| formula | space group | system | theory | remark | result |
|---|---|---|---|---|---|
| TiV2Mn | Immm | - | r2SCAN | - | density of states N(E) averaged over approximately E_F ± 0.2 eV 0.997 states/eV per atom; Fermi velocity averaged over the Fermi surface 2.942 10⁵ m/s |
| SrLaGa2(010) | P2_1/m | slab thickness = 10.8 Å | rMS-RPBEl | - | density of states N(E) averaged over approximately E_F ± 0.2 eV 0.931 states/eV per atom |
| LaZrNbN3(100) | P2_1/m | slab thickness = 11.2 Å | WC | - | density of states N(E) averaged over approximately E_F ± 0.2 eV 0.397 states/eV per atom |
| MgNi2As | Cmcm | (010) surface, 9.6 Å film | PBEsol | - | density of states N(E) averaged over approximately E_F ± 0.2 eV 0.338 states/eV per atom |
| Ti6NO2(11-20) | P-31m | slab thickness = 7.7 Å | PBEsol+U | - | density of states N(E) averaged over approximately E_F ± 0.2 eV 1.228 states/eV per atom |
| Pt2Pd2Ni5(100) | C2/m | slab thickness = 5.2 Å | HISS | doubtful: the cells may be in different spin or electronic states, so their differences needn't come from the stated change | density of states N(E) averaged over approximately E_F ± 0.2 eV 0.261 states/eV per atom; spin polarisation in the vicinity of the Fermi level -18.99 %; maximum site-projected spin moment 1.209 μB |
| BaRuPF | P4/nmm | (101) surface, 11.2 Å film | PBEsol | - | density of states N(E) averaged over approximately E_F ± 0.2 eV 0.351 states/eV per atom |
| Ti6Sn2O(0001) | P-3m1 | slab thickness = 14.2 Å | SOGGA | - | density of states N(E) averaged over approximately E_F ± 0.2 eV 1.214 states/eV per atom |